DFT results

single Nb atom adsorbed on a two-monolayer pseudomorphic Nb film on W(110) by DFT-PBEsol (remark: not checked against measurements; functionals disagree on its spin; the added element's arrangement is assumed) -> minimum activation energy for surface diffusion by hopping 0.157 eV